DFT results

- BaAu2Sn2 (P4/nmm), (100) surface, 7.1 Å film: PET-OMat-S (machine-learned potential) surface energy 0.55 J/m²
- Fe₃Pt₂Ni (110) (P4/mmm, tetragonal), 11.2 Å film: r2SCAN surface energy 2.24 J/m²
- Hf2ZrC2N (P-3m1), (10-10) surface, 5.6 Å film: r2SCAN surface energy 3.93 J/m²
- Ti₂Pd₃Ag (101) (P4/mmm, tetragonal), 11.0 Å film: r2SCAN (remark: doubtful: it includes the strain energy of another functional's geometry) surface energy 1.81 J/m²
- ScPb₂BiO₆ (010) (P2₁/c, monoclinic), 8.8 Å film: r2SCAN+rVV10 surface energy 1.19 J/m²
- Rh₅Zn₄Si (101) (P4/mmm, tetragonal), 8.7 Å film: r2SCAN+D3(BJ) surface energy 2.67 J/m²
- Pt₅Al (010) (Cmmm, orthorhombic), 17.5 Å film: PBEsol surface energy 2.01 J/m²
- NbW₃Mo₆ (010) (P2₁/m, monoclinic), 8.9 Å film: r2SCAN+SOC (remark: doubtful: it includes the strain energy of another functional's geometry) surface energy 3.12 J/m²